DFT results

ZrTiGe (I4/mmm)
functional: r2SCAN
theoretical density: 6.41 g/cc
atomisation energy per atom: 5.58 eV/atom
DOS(EF): 0.45 per eV per atom